Computed values

Within r²SCAN+rVV10, a surface Ru atom (bonded to 9 Ru, and to O and C of the adsorbate; level with the adsorbate-free surface's top heavy atom) beside reacted CoCp(CO)2 (split into C6H5CoO (on Ru) and CO (on Ru)) on bare Ru(0001) surface (adsorbate coverage of 0.99 per nm²) (remark: other products may be lower) is found to have a shortest Ru-Ru bond distance of 2.57 Å, a maximum Ru–Ru bond length of 2.77 Å, a d(Ru–O_ads) of 2.19 Å and a d(Ru–C_ads) of 2.29 Å.